Calculated properties

Crystal; Space group; Method; Permittivity at 633 nm (ε1); Permittivity at 633 nm (ε2)
WMo2Fe; Cmmm; r2SCAN meta-GGA; -2.1; 29